DFT results

According to DFT-HSE06, the Cd-Ge pair (CdGa–GeGa) in hexagonal gallium mononitride (charge +1, spin 1/2, about C1 symmetry, nucleus: Ga with 4 N at 1.92 to 1.97 Å, 1.94 Å from the atom with the most spin) (remark: the isotropic part lacks core polarization) has a smallest-magnitude principal value of the ⁶⁹Ga hyperfine tensor of -91.0 MHz, a gallium-69 hyperfine parameter along the principal axis of second-strongest coupling of -94.5 MHz and a principal value of A(⁶⁹Ga) with the greatest magnitude of -95.7 MHz.